Calculated properties

When the reaction MeOH → OMe* + H* (dissociative adsorption) on SiO2(0001) (α-quartz, bare, siloxane termination) (1.44 nm² supercell) is calculated with HSE06-D3(BJ)//r²SCAN+rVV10 (remark: one edge is a state of the slab's back), the calculated gap of the thin slab with its surface states (before the step) is 7.71 eV, the highest occupied level of the slab (before the step, relative to vacuum) is -9.71 eV and the lowest unoccupied level of the slab (before the step, relative to vacuum) is -2.00 eV.